{"compound": "monoclinic SnRhCa2O6", "space_group": "P2_1/c", "method": "DFT (r2SCAN)", "one-dimensional r.m.s. amplitude of vibration of calcium atoms at 0 K [Å]": 0.048, "one-dimensional r.m.s. amplitude of vibration of rhodium atoms at 0 K [Å]": 0.029, "one-dimensional r.m.s. amplitude of vibration of tin atoms at 0 K [Å]": 0.030, "one-dimensional r.m.s. amplitude of vibration of oxygen atoms at 0 K [Å]": 0.056}
{"compound": "rock-salt CaTe", "space_group": "Fm-3m", "method": "r²SCAN+rVV10", "one-dimensional r.m.s. amplitude of vibration of calcium atoms at 0 K [Å]": 0.055, "one-dimensional r.m.s. amplitude of vibration of tellurium atoms at 0 K [Å]": 0.040}
{"compound": "BaGdCl5", "space_group": "C2/c", "method": "r²SCAN+rVV10", "one-dimensional r.m.s. amplitude of vibration of barium atoms at 0 K [Å]": 0.043, "one-dimensional r.m.s. amplitude of vibration of gadolinium atoms at 0 K [Å]": 0.036, "one-dimensional r.m.s. amplitude of vibration of chlorine atoms at 0 K [Å]": 0.058}
{"compound": "rhombohedral Sn2Ru3Nb2", "space_group": "R3m", "method": "DFT (r2SCAN)", "one-dimensional r.m.s. amplitude of vibration of niobium atoms at 0 K [Å]": 0.033, "one-dimensional r.m.s. amplitude of vibration of ruthenium atoms at 0 K [Å]": 0.032, "one-dimensional r.m.s. amplitude of vibration of tin atoms at 0 K [Å]": 0.032}
{"compound": "rhombohedral Sc2S3 (scandium sesquisulfide)", "space_group": "R-3", "method": "DFT (r2SCAN)", "one-dimensional r.m.s. amplitude of vibration of scandium atoms at 0 K [Å]": 0.047, "one-dimensional r.m.s. amplitude of vibration of sulfur atoms at 0 K [Å]": 0.051}
{"compound": "cubic OsSr2H6", "space_group": "Fm-3m", "method": "DFT (r2SCAN)", "one-dimensional r.m.s. amplitude of vibration of strontium atoms at 0 K [Å]": 0.041, "one-dimensional r.m.s. amplitude of vibration of osmium atoms at 0 K [Å]": 0.031, "one-dimensional r.m.s. amplitude of vibration of hydrogen atoms at 0 K [Å]": 0.140}
{"compound": "orthorhombic GaLiCl3", "space_group": "Pnma", "method": "DFT (r2SCAN)", "one-dimensional r.m.s. amplitude of vibration of lithium atoms at 0 K [Å]": 0.120, "one-dimensional r.m.s. amplitude of vibration of gallium atoms at 0 K [Å]": 0.048, "one-dimensional r.m.s. amplitude of vibration of chlorine atoms at 0 K [Å]": 0.065}
{"compound": "tetragonal Cu2BiYO2S2", "space_group": "P4mm", "method": "DFT (r2SCAN)", "one-dimensional r.m.s. amplitude of vibration of yttrium atoms at 0 K [Å]": 0.037, "one-dimensional r.m.s. amplitude of vibration of bismuth atoms at 0 K [Å]": 0.031, "one-dimensional r.m.s. amplitude of vibration of copper atoms at 0 K [Å]": 0.058, "one-dimensional r.m.s. amplitude of vibration of oxygen atoms at 0 K [Å]": 0.054, "one-dimensional r.m.s. amplitude of vibration of sulfur atoms at 0 K [Å]": 0.053}
{"compound": "melilite-type Be2Y2GeO7", "method": "DFT (r2SCAN)", "one-dimensional r.m.s. amplitude of vibration of yttrium atoms at 0 K [Å]": 0.035, "one-dimensional r.m.s. amplitude of vibration of beryllium atoms at 0 K [Å]": 0.057, "one-dimensional r.m.s. amplitude of vibration of germanium atoms at 0 K [Å]": 0.033, "one-dimensional r.m.s. amplitude of vibration of oxygen atoms at 0 K [Å]": 0.054}
{"compound": "A-site-ordered perovskite Al4Mn3YO12", "method": "r²SCAN+U", "one-dimensional r.m.s. amplitude of vibration of yttrium atoms at 0 K [Å]": 0.037, "one-dimensional r.m.s. amplitude of vibration of manganese atoms at 0 K [Å]": 0.039, "one-dimensional r.m.s. amplitude of vibration of aluminum atoms at 0 K [Å]": 0.041, "one-dimensional r.m.s. amplitude of vibration of oxygen atoms at 0 K [Å]": 0.050}
{"compound": "Ba3AlP3", "space_group": "Cmce", "method": "r²SCAN+rVV10", "one-dimensional r.m.s. amplitude of vibration of barium atoms at 0 K [Å]": 0.042, "one-dimensional r.m.s. amplitude of vibration of aluminum atoms at 0 K [Å]": 0.052, "one-dimensional r.m.s. amplitude of vibration of phosphorus atoms at 0 K [Å]": 0.056}
{"compound": "TlSb3F18", "space_group": "P-3", "method": "r²SCAN+rVV10", "one-dimensional r.m.s. amplitude of vibration of thallium atoms at 0 K [Å]": 0.034, "one-dimensional r.m.s. amplitude of vibration of antimony atoms at 0 K [Å]": 0.039, "one-dimensional r.m.s. amplitude of vibration of fluorine atoms at 0 K [Å]": 0.070}
{"compound": "kyawthuite (bismuth antimonate)", "method": "DFT (r2SCAN)", "one-dimensional r.m.s. amplitude of vibration of bismuth atoms at 0 K [Å]": 0.031, "one-dimensional r.m.s. amplitude of vibration of antimony atoms at 0 K [Å]": 0.028, "one-dimensional r.m.s. amplitude of vibration of oxygen atoms at 0 K [Å]": 0.056}
{"compound": "tetragonal InMg2CuS4", "space_group": "I-42m", "method": "DFT (r2SCAN)", "one-dimensional r.m.s. amplitude of vibration of copper atoms at 0 K [Å]": 0.056, "one-dimensional r.m.s. amplitude of vibration of magnesium atoms at 0 K [Å]": 0.059, "one-dimensional r.m.s. amplitude of vibration of indium atoms at 0 K [Å]": 0.041, "one-dimensional r.m.s. amplitude of vibration of sulfur atoms at 0 K [Å]": 0.053}
{"compound": "Mg2Co3CrS8", "space_group": "R-3m", "method": "DFT (r2SCAN)", "one-dimensional r.m.s. amplitude of vibration of magnesium atoms at 0 K [Å]": 0.055, "one-dimensional r.m.s. amplitude of vibration of cobalt atoms at 0 K [Å]": 0.038, "one-dimensional r.m.s. amplitude of vibration of chromium atoms at 0 K [Å]": 0.041, "one-dimensional r.m.s. amplitude of vibration of sulfur atoms at 0 K [Å]": 0.047}
{"compound": "orthorhombic Na2ZnSiO4 (sodium zinc orthosilicate)", "space_group": "Pna2_1", "method": "DFT (r2SCAN)", "one-dimensional r.m.s. amplitude of vibration of sodium atoms at 0 K [Å]": 0.067, "one-dimensional r.m.s. amplitude of vibration of zinc atoms at 0 K [Å]": 0.043, "one-dimensional r.m.s. amplitude of vibration of silicon atoms at 0 K [Å]": 0.043, "one-dimensional r.m.s. amplitude of vibration of oxygen atoms at 0 K [Å]": 0.061}
{"compound": "rhombohedral RhAg6F12", "space_group": "R-3", "method": "DFT (r2SCAN)", "one-dimensional r.m.s. amplitude of vibration of silver atoms at 0 K [Å]": 0.045, "one-dimensional r.m.s. amplitude of vibration of rhodium atoms at 0 K [Å]": 0.037, "one-dimensional r.m.s. amplitude of vibration of fluorine atoms at 0 K [Å]": 0.074}
{"compound": "monoclinic CoMgO2", "space_group": "P2_1/m", "method": "r²SCAN+U", "one-dimensional r.m.s. amplitude of vibration of magnesium atoms at 0 K [Å]": 0.048, "one-dimensional r.m.s. amplitude of vibration of cobalt atoms at 0 K [Å]": 0.039, "one-dimensional r.m.s. amplitude of vibration of oxygen atoms at 0 K [Å]": 0.053}
{"compound": "monoclinic Cu2GdO4", "space_group": "C2/c", "method": "DFT (r2SCAN)", "one-dimensional r.m.s. amplitude of vibration of gadolinium atoms at 0 K [Å]": 0.030, "one-dimensional r.m.s. amplitude of vibration of copper atoms at 0 K [Å]": 0.037, "one-dimensional r.m.s. amplitude of vibration of oxygen atoms at 0 K [Å]": 0.054}
{"compound": "Ba2Ca2BiAsO", "space_group": "I4mm", "method": "r²SCAN+rVV10", "one-dimensional r.m.s. amplitude of vibration of barium atoms at 0 K [Å]": 0.041, "one-dimensional r.m.s. amplitude of vibration of calcium atoms at 0 K [Å]": 0.051, "one-dimensional r.m.s. amplitude of vibration of bismuth atoms at 0 K [Å]": 0.034, "one-dimensional r.m.s. amplitude of vibration of arsenic atoms at 0 K [Å]": 0.046, "one-dimensional r.m.s. amplitude of vibration of oxygen atoms at 0 K [Å]": 0.064}
{"compound": "tetragonal CrGaPdO6", "space_group": "P4_2nm", "method": "DFT (r2SCAN)", "one-dimensional r.m.s. amplitude of vibration of palladium atoms at 0 K [Å]": 0.028, "one-dimensional r.m.s. amplitude of vibration of gallium atoms at 0 K [Å]": 0.036, "one-dimensional r.m.s. amplitude of vibration of chromium atoms at 0 K [Å]": 0.036, "one-dimensional r.m.s. amplitude of vibration of oxygen atoms at 0 K [Å]": 0.051}
{"compound": "monoclinic Na2ZnPO5H", "space_group": "P2_1/c", "method": "DFT (r2SCAN)", "one-dimensional r.m.s. amplitude of vibration of sodium atoms at 0 K [Å]": 0.069, "one-dimensional r.m.s. amplitude of vibration of zinc atoms at 0 K [Å]": 0.045, "one-dimensional r.m.s. amplitude of vibration of hydrogen atoms at 0 K [Å]": 0.127, "one-dimensional r.m.s. amplitude of vibration of phosphorus atoms at 0 K [Å]": 0.044, "one-dimensional r.m.s. amplitude of vibration of oxygen atoms at 0 K [Å]": 0.064}
{"compound": "monoclinic EuAl3(BO3)4 (europium aluminum borate)", "space_group": "C2", "method": "DFT (r2SCAN)", "one-dimensional r.m.s. amplitude of vibration of europium atoms at 0 K [Å]": 0.033, "one-dimensional r.m.s. amplitude of vibration of aluminum atoms at 0 K [Å]": 0.043, "one-dimensional r.m.s. amplitude of vibration of boron atoms at 0 K [Å]": 0.050, "one-dimensional r.m.s. amplitude of vibration of oxygen atoms at 0 K [Å]": 0.052}
{"compound": "anhydrite III (calcium sulphate)", "space_group": "P6_422", "method": "DFT (r2SCAN)", "one-dimensional r.m.s. amplitude of vibration of calcium atoms at 0 K [Å]": 0.049, "one-dimensional r.m.s. amplitude of vibration of sulfur atoms at 0 K [Å]": 0.043, "one-dimensional r.m.s. amplitude of vibration of oxygen atoms at 0 K [Å]": 0.064}
{"compound": "NbS", "space_group": "P-6m2", "method": "DFT (r2SCAN)", "one-dimensional r.m.s. amplitude of vibration of niobium atoms at 0 K [Å]": 0.034, "one-dimensional r.m.s. amplitude of vibration of sulfur atoms at 0 K [Å]": 0.043}
{"compound": "orthorhombic CdLi2SiO4", "space_group": "Pmn2_1", "method": "DFT (r2SCAN)", "one-dimensional r.m.s. amplitude of vibration of lithium atoms at 0 K [Å]": 0.079, "one-dimensional r.m.s. amplitude of vibration of cadmium atoms at 0 K [Å]": 0.040, "one-dimensional r.m.s. amplitude of vibration of silicon atoms at 0 K [Å]": 0.042, "one-dimensional r.m.s. amplitude of vibration of oxygen atoms at 0 K [Å]": 0.056}
{"compound": "PbZrS3", "space_group": "Pnma", "method": "DFT (r2SCAN)", "one-dimensional r.m.s. amplitude of vibration of lead atoms at 0 K [Å]": 0.044, "one-dimensional r.m.s. amplitude of vibration of zirconium atoms at 0 K [Å]": 0.042, "one-dimensional r.m.s. amplitude of vibration of sulfur atoms at 0 K [Å]": 0.053}
{"compound": "monoclinic AgYSr2Se4", "space_group": "P2/m", "method": "r²SCAN+rVV10", "one-dimensional r.m.s. amplitude of vibration of silver atoms at 0 K [Å]": 0.071, "one-dimensional r.m.s. amplitude of vibration of strontium atoms at 0 K [Å]": 0.044, "one-dimensional r.m.s. amplitude of vibration of yttrium atoms at 0 K [Å]": 0.042, "one-dimensional r.m.s. amplitude of vibration of selenium atoms at 0 K [Å]": 0.044}
{"compound": "orthorhombic MgBaTe2", "space_group": "Pnma", "method": "r²SCAN+rVV10", "one-dimensional r.m.s. amplitude of vibration of barium atoms at 0 K [Å]": 0.043, "one-dimensional r.m.s. amplitude of vibration of magnesium atoms at 0 K [Å]": 0.072, "one-dimensional r.m.s. amplitude of vibration of tellurium atoms at 0 K [Å]": 0.042}
{"compound": "monoclinic SnBa2S4", "space_group": "P2_1/c", "method": "r²SCAN+rVV10", "one-dimensional r.m.s. amplitude of vibration of barium atoms at 0 K [Å]": 0.044, "one-dimensional r.m.s. amplitude of vibration of tin atoms at 0 K [Å]": 0.040, "one-dimensional r.m.s. amplitude of vibration of sulfur atoms at 0 K [Å]": 0.059}
{"compound": "orthorhombic NiBaC2", "space_group": "Amm2", "method": "DFT (r2SCAN)", "one-dimensional r.m.s. amplitude of vibration of barium atoms at 0 K [Å]": 0.037, "one-dimensional r.m.s. amplitude of vibration of nickel atoms at 0 K [Å]": 0.041, "one-dimensional r.m.s. amplitude of vibration of carbon atoms at 0 K [Å]": 0.059}
{"compound": "rhombohedral SnLa2SrO6", "space_group": "R-3", "method": "DFT (r2SCAN)", "one-dimensional r.m.s. amplitude of vibration of strontium atoms at 0 K [Å]": 0.038, "one-dimensional r.m.s. amplitude of vibration of lanthanum atoms at 0 K [Å]": 0.035, "one-dimensional r.m.s. amplitude of vibration of tin atoms at 0 K [Å]": 0.031, "one-dimensional r.m.s. amplitude of vibration of oxygen atoms at 0 K [Å]": 0.062}